Calculated properties

[r²SCAN] Ti6GaPb (P-6m2, No. 187), ε_[11-20] = +1%, uniaxial: volume = 17.4 Å³ per atom
[PET-OMAD-S+D3(BJ) (machine-learned potential)] WMoS2Se2 (P-6m2, No. 187): formation energy = -0.85 eV per atom
[PBEsol] Al3GaSb4 (P-43m, No. 215): volume = 29.0 Å³ per atom
[PBE] Fe2Co3Pt3 (Fmmm, No. 69), in the Fe2Co3Ni3 lattice (remark: doubtful): spin polarisation near the Fermi level = -5.85 %
[rSCAN] Sc2SeTe2 (P-6m2, No. 187), biaxially strained by +2% in the (0001) plane: computed band gap = 0.15 eV
[PW91] cobalt(II,III) oxide (Fd-3m, No. 227), biaxially strained by +2.4% in the (111) plane: net magnetic moment = 0.00 μB per atom
[PET-OMAD-S (machine-learned potential)] SrCaCd4As4 (C2/m, No. 12): lowest optical phonon at the zone centre (negative if imaginary) = 44.82 cm⁻¹
[PET-OMat-S+D3(BJ) (machine-learned potential)] CaMgSi (Pnma), +2.4% uniaxial strain along [001] (remark: without LO-TO splitting): highest zone-center phonon frequency = 299 cm⁻¹
[PBEsol] HfZrN2Cl2, freestanding sheet (remark: doubtful): ionization potential = 6.66 eV
[r²SCAN] Sc3InN4 (P21/m): mean electron effective mass = 0.46 electron masses
[LAK] Au3Cu3Sn5Sb (P3m1, No. 156): density of states within about 0.4 eV of the Fermi level = 0.341 states/eV per atom
[PET-OMat-S (machine-learned potential)] LuAP (P6_3/mmc, No. 194): volume = 11.4 Å³ per atom
[PET-OMAD-S (machine-learned potential)] Mo2Ru2CN3 (P3m1, No. 156), at 4 GPa: volume = 10.0 Å³ per atom
[r²SCAN] Ba2OsGaO6 (Fm-3m, No. 225) (remark: not the ground state): density = 8.176 g/cm³, mean distance to the nearest neighbour = 2.157 Å, lattice constant a = 8.002 Å, mean distance from the Ba site to its 12 nearest neighbours = 2.829 Å
[PBEsol] InGaAlAs3 (Fdd2, No. 43): formation energy = -0.30 eV per atom
[PBEsol] Ge2PbC3 (P3m1): density of states within about 0.2 eV of the Fermi level = 0.177 states/eV per atom
[MACE-MPA-0 (machine-learned potential)] Bi2RuFeO6 (R3) (remark: doubtful: the cell's symmetry or starting geometry may have kept it from a lower structure; without LO-TO splitting): highest zone-center phonon frequency = 394 cm⁻¹
[PET-OMat-S (machine-learned potential)] RbCuVN2 (P-4m2, No. 115): elastic constant C11 = 153.2 GPa, elastic constant C12 = 72.91 GPa, elastic constant C13 = 23.52 GPa, elastic constant C33 = 111.5 GPa, elastic constant C44 = -8.89 GPa
[PBE] Mo5Ag (P2/m, No. 10), ε_[001] = -1%, uniaxial: volume = 16.1 Å³ per atom
[PET-OMAD-S (machine-learned potential)] K2LiSb (Cmcm, No. 63): shear modulus (Hill average) = 8.32 GPa, Young's modulus (Hill average) = 21.04 GPa, Poisson's ratio (Hill average) = 0.264, longitudinal speed of sound in a polycrystal = 3.225 km/s, transverse speed of sound in a polycrystal = 1.825 km/s, elastic Debye temperature = 185.8 K
[MACE-MPA-0 (machine-learned potential)] Li3Ga (Fm-3m, No. 225), [111] axis strained by +1%, remaining dimensions unchanged: energy relative to the unstrained cell = 0.286 meV/atom, uniaxial stress, positive in tension = 0.556 GPa
[PET-OMat-S (machine-learned potential)] ZnNiO2 (R-3m, No. 166): volume = 9.8 Å³ per atom
[MACE-MPA-0 (machine-learned potential)] ScIn2AlO6 (P-6m2, No. 187): volume = 12.3 Å³ per atom
[optB88-vdW] CuBS2 (Amm2, No. 38): density of states within about 0.4 eV of the Fermi level = 0.150 states/eV per atom